Calculated properties

| Formula | Functional | Ideal switching field [MV/cm] |
|---|---|---|
| monoclinic SrBiO$_3$ | a symmetry test for polarity (on r2SCAN's structure) | 0 |